First-principles data

Crystal & Space group & Method & Remark & Result \\
\hline
Y4MgAg5 & P4/mmm & r2SCAN meta-GGA & - & C11 97.1 GPa; C12 54.5 GPa; C13 55.6 GPa; C33 108 GPa; C44 29.5 GPa; C66 38.3 GPa \\
C8H22I6N2 & P-1 & r2SCAN+rVV10 & - & C45 -1.4 GPa; C46 -1.5 GPa; C56 -1.1 GPa \\
Tm$_{2}$Ni$_{3}$B$_{6}$ & Cmmm, #65 & r2SCAN meta-GGA & - & C44 156 GPa; C55 172 GPa; C66 147 GPa \\
Mg$_{4}$Rh$_{2}$PdAu & R$\bar{3}$m, #166 & r2SCAN meta-GGA & - & C11 207 GPa; C12 76.8 GPa; C13 65.8 GPa; C33 218 GPa; C44 54.0 GPa; C14 -15.0 GPa \\
Cs2MnBr4 & Pnma & r2SCAN+U+rVV10 & - & C44 3.3 GPa; C55 5.6 GPa; C66 4.3 GPa \\
Y$_{6}$MnBi$_{2}$ & P$\bar{6}$2m, #189 & r2SCAN+rVV10 & - & C11 107 GPa; C12 36.1 GPa; C13 37.6 GPa; C33 77.1 GPa; C44 43.5 GPa \\
AgPdTe$_{4}$ & P2/m, #10 & r2SCAN+rVV10 & - & C11 92.8 GPa; C12 61.1 GPa; C13 38.5 GPa; C22 103 GPa; C23 42.2 GPa; C33 71.1 GPa \\
C$_{20}$H$_{22}$Br$_{2}$N$_{2}$O$_{2}$ & P$\bar{1}$, #2 & r2SCAN+rVV10 & - & C44 11.8 GPa; C55 4.5 GPa; C66 5.1 GPa; C14 0.7 GPa; C15 -0.7 GPa; C16 -0.6 GPa \\
Sr$_{2}$Ru$_{2}$BP$_{2}$ & C2/m, #12 & r2SCAN meta-GGA & - & C11 186 GPa; C12 54.2 GPa; C13 44.6 GPa; C22 180 GPa; C23 54.0 GPa; C33 118 GPa \\
C$_{15}$H$_{26}$O$_{3}$S & P1, #1 & r2SCAN+rVV10 & - & C24 0.8 GPa; C25 2.3 GPa; C26 -3.3 GPa; C34 5.9 GPa; C35 -5.3 GPa; C36 -2.8 GPa \\
Ti$_{3}$Nb$_{3}$Sn$_{2}$ & R32, #155 & r2SCAN meta-GGA & - & C11 192 GPa; C12 111 GPa; C13 127 GPa; C33 170 GPa; C44 48.2 GPa; C14 10.3 GPa \\
Rb2PbBr4 & Pbam & r2SCAN+rVV10 & - & C11 29.2 GPa; C12 12.0 GPa; C13 15.3 GPa; C22 20.1 GPa; C23 12.9 GPa; C33 26.5 GPa \\
LaIrGa$_{2}$ & P2$_{1}$/m, #11 & r2SCAN meta-GGA & - & C11 181 GPa; C12 108 GPa; C13 73.9 GPa; C22 104 GPa; C23 61.3 GPa; C33 94.0 GPa \\
LaHfTa$_{3}$O$_{11}$ & C2, #5 & r2SCAN meta-GGA & - & C46 -1.5 GPa \\
Sc$_{10}$C$_{3}$Bi$_{4}$ & I4/mmm, #139 & r2SCAN meta-GGA & - & C11 187 GPa; C12 40.7 GPa; C13 38.0 GPa; C33 175 GPa; C44 36.1 GPa; C66 61.9 GPa \\
Hf$_{2}$MoAu & P4/mmm, #123 & r2SCAN meta-GGA & - & C11 252 GPa; C12 131 GPa; C13 118 GPa; C33 212 GPa; C44 52.5 GPa; C66 45.3 GPa \\
La$_{4}$CoSn$_{8}$ & Pmm2, #25 & r2SCAN meta-GGA & - & C44 34.7 GPa; C55 37.5 GPa; C66 49.2 GPa \\
La2Zn3Ga4Sn & P-4m2 & r2SCAN meta-GGA & - & C11 111 GPa; C12 44.2 GPa; C13 56.3 GPa; C33 130 GPa; C66 47.1 GPa \\
calcium metagermanate (CaGeO$_{3}$) & I4$_{1}$/a, #88 & r2SCAN meta-GGA & - & C16 14.5 GPa \\
Y$_{3}$Mg$_{3}$Rh$_{2}$Pt & P$\bar{6}$2m, #189 & r2SCAN meta-GGA & - & C11 121 GPa; C12 62.2 GPa; C13 75.8 GPa; C33 113 GPa; C44 41.3 GPa \\
Sr$_{2}$Pt$_{2}$Al & Fdd2, #43 & r2SCAN meta-GGA & - & C44 28.7 GPa; C55 32.6 GPa; C66 43.5 GPa \\
AgAuGa$_{2}$Te$_{4}$ & I$\bar{4}$, #82 & r2SCAN+rVV10 & - & C11 70.7 GPa; C12 45.3 GPa; C13 45.4 GPa; C33 66.4 GPa; C44 25.5 GPa; C66 27.9 GPa \\
bismuth magnesium titanate (Bi$_{2}$MgTiO$_{6}$) & R3, #146 & r2SCAN meta-GGA & - & C15 -4.9 GPa \\
Mg$_{3}$IrIn & P2$_{1}$/m, #11 & r2SCAN meta-GGA & - & C46 4.3 GPa \\
AuRhTe$_{4}$ & P2/m, #10 & r2SCAN+rVV10 & - & C11 59.9 GPa; C12 34.4 GPa; C13 10.3 GPa; C22 143 GPa; C23 28.2 GPa; C33 65.6 GPa \\
LaIn$_{3}$Te$_{4}$ & R$\bar{3}$m, #166 & r2SCAN+rVV10 & - & C11 53.9 GPa; C12 24.3 GPa; C13 30.2 GPa; C33 46.5 GPa; C44 18.1 GPa; C14 -5.7 GPa \\
Li2Mg[B6O7(OH)6]2·2H2O & P-1 & r2SCAN+rVV10 & - & C11 83.1 GPa; C12 31.5 GPa; C13 27.9 GPa; C22 70.3 GPa; C23 17.1 GPa; C33 50.1 GPa \\
Fe$_{3}$CoAs$_{4}$ & Pm, #6 & r2SCAN meta-GGA & - & C11 199 GPa; C12 53.8 GPa; C13 67.6 GPa; C22 153 GPa; C23 37.5 GPa; C33 190 GPa \\
Zr$_{6}$PdZn & I4/mmm, #139 & r2SCAN meta-GGA & - & C11 141 GPa; C12 88.8 GPa; C13 92.2 GPa; C33 146 GPa; C44 62.9 GPa; C66 63.0 GPa \\
Zr$_{3}$As$_{2}$ & Pnma, #62 & r2SCAN meta-GGA & - & C11 228 GPa; C12 101 GPa; C13 75.3 GPa; C22 181 GPa; C23 111 GPa; C33 213 GPa \\
BaCu$_{2}$GeS$_{4}$ & I$\bar{4}$2m, #121 & r2SCAN meta-GGA & elastically unstable & C11 70.8 GPa; C12 84.8 GPa; C13 48.4 GPa; C33 63.1 GPa; C44 20.6 GPa; C66 32.5 GPa \\
C7H14N4O5S & P1 & r2SCAN+rVV10 & - & C11 41.4 GPa; C12 29.3 GPa; C13 14.4 GPa; C22 37.7 GPa; C23 19.9 GPa; C33 38.6 GPa \\